First-principles data

r2SCAN+SOC run on Mg4In3Ga2 (space group C2/m) finished: DOS within ~0.4 eV of EF = 0.354 states/eV per atom
HSE03 run on As₂In₆N₃P (space group P3m1) finished: DOS within ~0.4 eV of EF = 0.100 states/eV per atom
LDA run on ordered Rh₂ZnSn₀.₅Si₀.₅ (space group P4/mmm), antimony substitutional on tin (Sb_Sn), 1 out of 4 finished: DOS within ~0.4 eV of EF = 0.336 states/eV per atom
PBEsol run on vanadium carbide (V₃C) (space group Cmcm) finished: DOS within ~0.4 eV of EF = 0.576 states/eV per atom
BLYP run on hafnium zirconium tantalum selenide (HfZrTaSe₆), sheet finished: DOS within ~0.4 eV of EF = 0.405 states/eV per atom
r2SCAN+SOC run on MgSc2TaN4 (space group P2/m), neutral N vacancy (next to 2 Mg, 3 Sc and 1 Ta), 32-atom cell finished: DOS within ~0.4 eV of EF = 0.187 states/eV per atom
PBEsol run on wurtz-kesterite Ag₂FeS₄Si, indium substitutional on silicon (In_Si), 1 out of 4 finished: DOS within ~0.4 eV of EF = 0.342 states/eV per atom, spin polarization P close to the Fermi level = -72.73 %, total spin moment per cell = 17 μB, largest single-site spin moment (m_max) = 3.172 μB
HSE12s run on SSe₉Sn₃Ti₂ (space group P1), bismuth substitutional on selenium (Bi_Se) (site 6 of 9), 1 out of 18 finished: DOS within ~0.4 eV of EF = 0.114 states/eV per atom
HSE12 run on intermetallic Au₅Ag (space group Amm2) (remark: doubtful) finished: DOS within ~0.4 eV of EF = 0.245 states/eV per atom
r²SCAN run on Sc₅SiTe₅ (space group C2/m) finished: DOS within ~0.4 eV of EF = 0.301 states/eV per atom
r²SCAN run on Ge₂Ni₃Pt₃Si₄ (space group Pmm2), arsenic substitutional on silicon (As_Si) (site 3 of 4), 1 out of 16 finished: DOS within ~0.4 eV of EF = 0.291 states/eV per atom
r2SCAN+D3(BJ)-ATM+SOC run on ordered Hf₀.₂Zr₀.₂Ti₀.₆N (space group R3m), neutral titanium-on-hafnium antisite (Ti_Hf), 40-atom supercell finished: DOS within ~0.4 eV of EF = 0.395 states/eV per atom